First-principles data

DFT (r2SCAN) predicts that Cs₂CoPu₃O₁₂ [R3̄m, no. 166] has a formation energy of -2.31 eV/atom.
DFT (r2SCAN) gives TiMnFe₂ [P4/mmm, no. 123] a formation energy of -0.04 eV/atom.
DFT (r2SCAN) gives Mg₇(PO₄)₂(OH)₈ [P2₁/c, no. 14] a formation energy of -2.27 eV/atom.
DFT (r2SCAN) gives HfIrPtZn [F-43m] a formation energy of -0.81 eV/atom.
r2SCAN+U gives CuCrRuO₆ [Cc, no. 9] a formation energy of -1.22 eV/atom.
DFT (r2SCAN) predicts that ordered Ta₀.₅Nb₂.₅C₂ [C2/m, no. 12] has a formation energy of -0.61 eV/atom.
DFT (r2SCAN) gives Sr₃Pd₂Sn₂ [Pbcm, no. 57] a formation energy of -0.81 eV/atom.
DFT (r2SCAN) gives Heusler GdCu₂In a formation energy of -0.32 eV/atom.
DFT (r2SCAN) predicts that Zr2MnNi2 [Immm] has a formation energy of -0.34 eV/atom.
r2SCAN+U+rVV10 gives Fe₂RhCl₈ [Cm, no. 8] a formation energy of -0.92 eV/atom.
DFT (r2SCAN) gives MgPd2Al2 [P4/mbm] a formation energy of -0.72 eV/atom.
DFT (r2SCAN) gives Ca₄Ni₂Zn₃ [C2/m, no. 12] a formation energy of -0.21 eV/atom.
r2SCAN+U predicts that FrFeF₃ [C2/m, no. 12] has a formation energy of -2.71 eV/atom.
r2SCAN+rVV10 gives Fr₂Pb₂O₃ [I2₁3, no. 199] a formation energy of -1.38 eV/atom.
r2SCAN+U+rVV10 predicts that Cs4CaMn3Cl12 [Im-3m] has a formation energy of -2.14 eV/atom.
r2SCAN+rVV10 gives C₄H₁₀N₂ [P2₁/c, no. 14] a formation energy of -0.14 eV/atom.
r2SCAN+U predicts that Ba₂LaCu₂NbO₈ [I4/mcm, no. 140] has a formation energy of -2.68 eV/atom.
r2SCAN+U gives Li₂CrTc₃O₈ [R3m, no. 160] a formation energy of -1.99 eV/atom.
DFT (r2SCAN) predicts that Ru₂Rh₅Pt₅ [C2/m, no. 12] has a formation energy of -0.01 eV/atom.
r2SCAN+U gives NiPtF₆ [Fm3̄m, no. 225] a formation energy of -1.77 eV/atom.
r2SCAN+rVV10 predicts that CsTlMgBr₆ [P312, no. 149] has a formation energy of -1.28 eV/atom.
DFT (r2SCAN) gives YMg₆Ti [P4/mmm, no. 123] a formation energy of 0.00 eV/atom.
DFT (r2SCAN) gives TiNb₁₄Pt [Cmmm, no. 65] a formation energy of -0.10 eV/atom.
DFT (r2SCAN) predicts that ScRuPdSn [F4̄3m, no. 216] has a formation energy of -0.65 eV/atom.
r2SCAN+rVV10 gives C₂₄H₃₂FeN₈O₄ [P1̄, no. 2] a formation energy of -0.16 eV/atom.
DFT (r2SCAN) predicts that Ni₃RuGe₂ [Pmc2₁, no. 26] has a formation energy of -0.24 eV/atom.
DFT (r2SCAN) predicts that Mg₃Rh₄Sb [R3̄m, no. 166] has a formation energy of -0.64 eV/atom.
DFT (r2SCAN) predicts that Sc2Co3Ni [P63/mmc] has a formation energy of -0.34 eV/atom.
r2SCAN+U+rVV10 predicts that Cu₅AsBr₁₂ [C2/m, no. 12] has a formation energy of -0.44 eV/atom.
r2SCAN+rVV10 predicts that C₈H₁₂FN₇O₃ [P1̄, no. 2] has a formation energy of -0.44 eV/atom.
DFT (r2SCAN) gives Y7PdS5 [Cmcm] a formation energy of -1.91 eV/atom.
r2SCAN+rVV10 gives C₁₈H₂₀CoN₄O₆ [P1̄, no. 2] a formation energy of -0.35 eV/atom.